Calculated properties

CaMgF4 (P4/mmm); PET-MAD-S 1.6 (machine-learned potential); mixing enthalpy with respect to Fm-3m CaF<sub>2</sub> and Fm-3m MgF<sub>2</sub> 44.55 meV per atom